With r²SCAN, we obtain for Ge substituting for Al in WZnAl2 in I4/mmm (1 in 18) a unit cell dimension a of 3.770 Å, a c of 8.209 Å, an average distance from the dopant site to its 12 nearest neighbors of 2.763 Å and a per-atom volume change ΔV/V0 of -0.003 %.

With HSE12s, we obtain for the (10-10) surface of Al5Si in P-62m (8.4 Å film) a N(E) within ~0.2 eV of EF of 0.384 states/eV per atom.